First-principles data

r²SCAN+rVV10 gives Bi2Sn5In2 (C2/m, monoclinic) an electronic density of states N(E_F) with SO coupling of 0.47 per eV per atom.
r2SCAN gives PtCoB (Fdd2, orthorhombic) an electronic density of states N(E_F) with SO coupling of 0.49 per eV per atom and an atomisation energy per atom including spin-orbit effects of 5.45 eV per atom.
r²SCAN+rVV10 gives Ca8Bi5Te (I-4) an electronic density of states N(E_F) with SO coupling of 0.31 per eV per atom.
r2SCAN predicts that PtCu2Li3O6 (C2/m, monoclinic) has an electronic density of states N(E_F) with SO coupling of 0.35 per eV per atom and an atomisation energy per atom including spin-orbit effects of 4.16 eV per atom.